Task: estimate the SCAN result for AuAg2Sn4 (space group C2/m) (+3% biaxial strain in the (001) plane).
Answer: mean density of states in a window of roughly ±0.2 eV centred on E$_F$ 0.413 states/eV per atom

Q: What does DFT (PBEsol) give for cubic Mn$_2$FeAs (space group F$\bar{4}$3m) (under biaxial strain of +2% in the (110) plane) (remark: doubtful)?
A: The mean atomic volume is 11 A^3/atom.